DFT-r2SCAN predicts that ruthenium on the rhodium site (RuRh) in MnRhP in #157 (1 in 9) has a substitution energy E_sub of 0.26 eV.